First-principles data

amorphous gallium zinc oxide with an atomic Ga:Zn ratio of 1:1, O atom (bonded to 2 Ga and 1 Zn; 2.57 Å from the defect) at interstitial H (charge -1; as a hydroxyl; nearest metals Ga at 2.4 Å, Ga at 2.5 Å, Zn at 2.5 Å, Ga at 2.7 Å and Ga at 2.9 Å) by LAK on r2SCAN geometries (remark: such values missed their lab check; a learned potential made the glass; metals trap two of the electrons, and in HSE06 such forms are almost never as stable as charge +1; includes a lasting rearrangement of the glass) => ¹⁷O quadrupolar coupling constant C_Q 5.43 MHz